With PBE, we obtain for dhcp cobalt a density of states within about 0.2 eV of the Fermi level of 0.893 states/eV per atom, a mean Fermi velocity of 3.319 10⁵ m/s, a spin polarisation near the Fermi level of -65.74 % and a largest spin moment on one atom of 1.666 μB. Experiment gives Co (phase not stated) an ordered moment of 1.71 μB (for Co, spin moment, 3d plus 4s, neutron diffraction).